* KBS2 [R-3c], Cs substituting for K, 1 in 6: hybrid DFT (HSE06) lattice constant a 15.83 Å, c lattice constant 8.887 Å, average distance from the dopant site to its 9 nearest neighbors 3.601 Å, atomic volume change ΔΩ/Ω0 4.204 %
* CdZn3STe3 [#6]: DFT (r2SCAN) lattice constant a 10.18 Å, lattice parameter b 4.269 Å, c lattice constant 10.20 Å
* LaCr4Cu3O12 [#204], Cl-for-O substitution, 1 out of 24: DFT (r2SCAN) (remark: doubtful) lattice constant a 7.383 Å, average distance from the dopant site to its 3 nearest neighbors 2.201 Å, atomic volume change ΔΩ/Ω0 3.207 %
* V3Al2C [P4132], Pb substituting for Al, 1 in 8: DFT (r2SCAN) lattice constant a 6.695 Å, average distance from the dopant site to its 12 nearest neighbors 2.788 Å, atomic volume change ΔΩ/Ω0 2.518 %
* RbK4CuSb2 [R-3m]: DFT (r2SCAN) lattice constant a 5.970 Å, c lattice constant 28.31 Å
* Fe4RhNi3 [#51], Pd-for-Ni substitution (site 3 of 3), 1 out of 12: DFT-PBEsol lattice constant a 8.261 Å, lattice parameter b 5.074 Å, c lattice constant 4.366 Å, average distance from the dopant site to its 12 nearest neighbors 2.589 Å, atomic volume change ΔΩ/Ω0 1.559 %
* CeRh2Si2 [#139], Ir-for-Rh substitution, 1 out of 10: DFT-PBEsol lattice constant a 4.041 Å, c lattice constant 10.03 Å, average distance from the dopant site to its 4 nearest neighbors 2.400 Å, atomic volume change ΔΩ/Ω0 0.119 %
* PtAg2Cu4 [#160]: DFT (r2SCAN) lattice constant a 2.722 Å, c lattice constant 45.32 Å, ρ 11.39 g/cm^3, average nearest-neighbor distance 2.602 Å, shortest interatomic contact 2.495 Å
* Li2Ba2SbBi [#187], Se-for-Bi substitution, 1 out of 4: DFT (r2SCAN) lattice constant a 4.912 Å, c lattice constant 9.194 Å, average distance from the dopant site to its 3 nearest neighbors 2.729 Å, atomic volume change ΔΩ/Ω0 -2.584 %
* LaNiGe2 [#62]: DFT (r2SCAN) lattice constant a 7.000 Å, lattice parameter b 4.218 Å, c lattice constant 10.60 Å, ρ 7.276 g/cm^3, average nearest-neighbor distance 2.558 Å, shortest interatomic contact 2.337 Å
* Cu2HgI4 [#111], Al-for-Hg substitution, 1 out of 4: DFT (r2SCAN) lattice constant a 6.123 Å, c lattice constant 6.284 Å, average distance from the dopant site to its 4 nearest neighbors 2.596 Å, atomic volume change ΔΩ/Ω0 0.126 %
* CuSbF6 [#225], Sn-for-Sb substitution, 1 out of 4: DFT (r2SCAN) lattice constant a 8.043 Å, average distance from the dopant site to its 6 nearest neighbors 1.991 Å, atomic volume change ΔΩ/Ω0 -0.862 %